DFT results

Compound & Symmetry & Case & Theory & Remark & Result \\
\hline
amorphous oxide with a metal composition of In:Ga:Zn = 2:1:2 & - & O atom (bonded to 1 In, 1 Ga and 2 Zn; to 1 Ga and 2 Zn without the defect; 3.21 Å from the defect) at an O vacancy holding one H (charge +1; as H on metal; the missing O was bonded to 1 In and 3 Zn; nearest metals Zn at 1.9 Å, Zn at 2.3 Å, Zn at 2.5 Å, In at 2.8 Å and Zn at 3.8 Å) & r²SCAN & not checked against measurements; a learned potential made the glass; without the cell's charged background, about 0.2 eV higher per unit of positive charge; with the core hole its sign may differ & initial-state oxygen 1s core-electron binding energy minus its mean value in the film without defects 0.69 eV; defect-induced initial-state shift in the O 1s binding energy of the same atom 0.33 eV \\
Si(111), with one CH3 on each top Si atom & - & surface Si atom (bonded to 3 Si, and to C of the adsorbate; 1.9 Å below the adsorbate-free surface's top heavy atom) beside reacted C2H4 (turned into C3H7 (with CH3 from the slab, on Si)), coverage 0.87 per nm² & HSE06 ΔSCF on r2SCAN+rVV10 geometries & other products may be lower & Si 2p3/2 core ionization energy (relative to the vacuum level of the surface with no adsorbate, calibrated using one experimental peak) 103.37 eV; Si 2p3/2 relative binding energy (substrate line set to zero) 0.23 eV \\
GaInSeTe$_{2}$ monolayer of the α-In$_{2}$Se$_{3}$ structure type, stacked Te-Ga-Se-In-Te upward from the bottom & - & the polar form is the one with its fourfold metal below, in the reversed form with its fourfold metal above, on the polar form's lattice & r²SCAN & not checked against measurements; the reversed form is unstable & vacuum-aligned VBM (upper-side vacuum) -5.138 eV; conduction band minimum relative to the top vacuum level -4.081 eV \\
initially bare Cu(111), then modified (added Cl: 18.2 per nm²) & - & recoil ejection of CuCl from the surface, kick along the outward normal to the group CuCl as a whole with ligands that it shared with its neighbours, which has 1 Cu-Cu, 3 Cu-Cl and 2 Cl-Cu bonds to the surface and whose Cu lies 1.75 Å below the highest atom, 0.66 nm² cell at 0 K & r²SCAN & this method missed its lab check on differences between elements' cohesive energies & energy cost of removing a neutral CuCl group with both fragment and surface held rigid 3.69 eV \\
CdTe & F-43m & in shear on (001) along [110], other stresses relaxed & r²SCAN & - & Cauchy shear stress at 36.8% shear strain 4.57 GPa; Cauchy shear stress at 38.5% shear strain 3.59 GPa \\
rutile germanium oxide & - & pair made of an As-on-Ge substitution and the O vacancy, charge 0, spin 1/2, about Cs symmetry, nucleus: O with 3 Ge at 1.85 to 1.94 Å, 1.94 Å from the atom with the most spin & HSE & this charge is never the stable one & PAW-sphere p spin population of the atom 0.050 electrons \\
SiH4 adsorbed on Co/Si-terminated CoSi(100) precovered with 0.6 iPr-dad per nm² & - & 1.56 nm² cell, iPr-dad: 1,4-diisopropyl-1,4-diazabutadiene & RPBE//rev-vdW-DF2 & the same calculation in rev-vdW-DF2 missed its lab check on clean surfaces; an adsorbed state may be short-lived & adsorption energy, with more negative values meaning stronger binding -0.59 eV \\
amorphous SiOCN (hydrogen content 11 at.%, cell composition Si$_{40}$O$_{40}$N$_{18}$C$_{10}$H$_{14}$) & - & reaction Si-C + CH3OH → Si-OCH3 + H-C of one molecule with one Si-C bond, at one 1.86 Å bond picked as typical, with the attacked Si bonded to 2 O, 1 N and 1 C, and the leaving C to 2 H and 2 Si at angles of 109°, 110° and 112° to the bond & r2SCAN on r2SCAN+rVV10 geometries & the same calculation in r2SCAN+rVV10 missed its lab check on reaction energies; the glass is a bond-switching model; other bonds change too & energy of reaction from the separated gas molecule and glass, negative when energetically favored 1.77 eV \\